{"compound": "MnBe3Se4", "space_group": "P-43m", "method": "GGA-PBEsol", "remark": "not the ground state", "bulk modulus B_0 [GPa]": 72}